First-principles data

* Ba2 Bi5 K1 O12 (space group P1): r2SCAN volume per atom 16.4 Å^3/atom
* C3 Ta1 Ti2 (space group P4/nmm): r2SCAN calculated bandgap energy 0.00 eV
* Ag24 F48 Li1 Sr7 (space group Cmm2): HSE06 (remark: the magnetic order is undecided) net magnetic moment μ 0.01 μB/atom
* Co1 Ni1 Si1 (space group Pnma): r2SCAN incompressibility 227 GPa